DFT results

Ga2AlP3 (0 1 0) surface (Cc, monoclinic), 11.6-Å-thick slab by HSE => ionization potential 5.9 eV